Formula	Space group	Case	Theory	Remark	Result
Mg-In compound Mg₂In₃	R-3m	neutral V_{In} (next to 6 In and 6 Mg), 35 atoms/cell	LDA	-	electronic density of states near the Fermi level (within about 0.4 eV) 0.394 states/eV per atom
Ti₄CuGaN₂ (titanium copper gallium nitride)	P-6m2	Mn_{Cu}, substitution level 1/4	PBEsol	-	electronic density of states near the Fermi level (within about 0.4 eV) 0.592 states/eV per atom; spin polarisation near the Fermi level -3.28 %; total spin moment ms of the cell 2.61 μB; maximum site-projected spin moment 2.663 μB
CsCl-type InRh	Pm-3m	Hf_{Rh}, substitution level 1/16	LDA	-	electronic density of states near the Fermi level (within about 0.4 eV) 0.550 states/eV per atom
W8Ru6CoNi	Cmmm	-	LDA	-	electronic density of states near the Fermi level (within about 0.4 eV) 0.835 states/eV per atom
BaCaMn₂O₅ (barium calcium manganese oxide)	P4/mmm	-	r2SCAN	not the ground state	electronic density of states near the Fermi level (within about 0.4 eV) 0.172 states/eV per atom; spin polarisation near the Fermi level 99.41 %; maximum site-projected spin moment 3.454 μB
La-Ag-Cu compound LaAg₈Cu₄	C2/m	Au_{Ag} (14-fold site), substitution level 1/16	rMS-RPBEl	-	electronic density of states near the Fermi level (within about 0.4 eV) 0.350 states/eV per atom
VPdTe₄ (vanadium palladium telluride)	-	Fe_{V} in a sheet, substitution level 1/6	r2SCAN	-	electronic density of states near the Fermi level (within about 0.4 eV) 0.458 states/eV per atom; spin polarisation near the Fermi level 12.78 %; maximum site-projected spin moment 2.307 μB
WCo3	I4/mmm	-	r2SCAN	-	electronic density of states near the Fermi level (within about 0.4 eV) 0.630 states/eV per atom; spin polarisation near the Fermi level -18.89 %; maximum site-projected spin moment 1.150 μB
Hf₃Nb₃B₄ (hafnium niobium boride)	Amm2	-	SCAN	-	electronic density of states near the Fermi level (within about 0.4 eV) 0.581 states/eV per atom
Ir-Al compound IrAl₃	P6₃/mmc	Sn_{Ir}, 25% Sn doping	HSE06	-	electronic density of states near the Fermi level (within about 0.4 eV) 0.156 states/eV per atom
PtPd6Au	P4/mmm	-	r2SCAN	-	electronic density of states near the Fermi level (within about 0.4 eV) 1.500 states/eV per atom
Sc₃HfSn₂C₂ (scandium hafnium tin carbide)	P3m1	neutral V_{Sc} (site 3 of 3), 32 atoms/cell	HSE06	-	electronic density of states near the Fermi level (within about 0.4 eV) 0.285 states/eV per atom